Q: What does r²SCAN+rVV10 with HSE06 band edges give for the point defect Vac_S in monoclinic Ge2SeS [P2_1/m, no. 11] (under the most favorable growth conditions for the defect)?
A: The defect formation energy E^f for a mid-gap Fermi level is 1.80 eV.